Calculated properties

r2SCAN+D3(BJ) run on gamma-GaSe (space group R3m), Ga-site In (site 2 of 2), 1 in 14 (remark: doubtful) finished: unit cell dimension c = 24.21 angstrom
DFT-HSE06 run on tetragonal scheelite BiVO4, vanadium-site Te, 1 in 4 finished: unit cell dimension c = 11.63 angstrom, average distance from the dopant site to its 4 nearest neighbors = 1.923 angstrom, volume change per atom = 5.519 %
DFT-r2SCAN run on Ca2TeCl2 (space group P-3m1) (remark: doubtful) finished: unit cell dimension c = 8.095 angstrom
DFT-r2SCAN run on Co3Pt2Pd2Ni (space group P-4m2), Pd-site Cu, 1 in 8 finished: unit cell dimension c = 7.295 angstrom, average distance from the dopant site to its 12 nearest neighbors = 2.614 angstrom, volume change per atom = -0.480 %